Calculated properties

[HSE06] zinc-blende GaAs (F-43m), N on As's site next to Sn on Ga's site, charge 0, spin 1/2, about C3v symmetry, nucleus: As with 3 Ga at 2.45 to 2.46 Å and 1 Sn at 2.67 Å, 4.31 Å from the atom with the most spin, mean of 3 alike: arsenic-75 quadrupolar coupling constant CQ = 48.4 MHz, ηQ = 0.10, site spin magnetisation (Voronoi-cell integration) = 0.084 electrons, spin-up minus spin-down s occupation in the atom's PAW sphere = 0.006 electrons, p contribution to the site's PAW-sphere spin magnetisation = 0.037 electrons, d-orbital spin population in the atom's PAW sphere = 0.001 electrons